At the r2SCAN+rVV10 shifted to the HSE06 gap level, lead magnesium indium bromide (PbMgIn2Br6) [R3, #146] shows a refractive index perpendicular to the c axis at 589 nm of 2.27 and a refractive index along the c axis at 589 nm of 2.20. At the DFT (r2SCAN) level, the Co-Zn compound CoZn5 [Cmmm, #65] shows a minimum cobalt–zinc bond distance d_min of 2.59 angstrom and a shortest Zn–Zn distance of 2.61 angstrom. According to DFT (r2SCAN), the Mössbauer signal from 193Ir nuclei in Hf-Rh-Ir compound Hf6Rh5Ir [Immm, #71] has an isomer shift at Ir nuclei with respect to a metallic Ir absorber of 2.40 mm/s. At the DFT (r2SCAN) level, bismuth molybdenum oxide (Bi2Mo3O12) [C2/c, #15] shows an electron effective mass me* at 7° from a of 2.8 m₀, an electron mass 7° off the ab-plane normal of 2.9 m₀ and a me* along b of 7.9 m₀.